{"compound": "cubic gallium(III) antimonide", "system": "Sb-on-Ga antisite, growth conditions giving the lowest defect formation energy", "method": "r²SCAN+rVV10 with HSE06 band edges", "formation energy in the +2 charge state with the Fermi level at the valence band maximum [eV]": 0.88, "formation energy in the +1 charge state with the Fermi level at the valence band maximum [eV]": 1.13, "formation energy in the 0 charge state with the Fermi level at the valence band maximum [eV]": 1.83, "formation energy in the -1 charge state with the Fermi level at the valence band maximum [eV]": 3.10, "formation energy in the -2 charge state with the Fermi level at the valence band maximum [eV]": 3.96, "formation energy in the -3 charge state with the Fermi level at the valence band maximum [eV]": 5.29}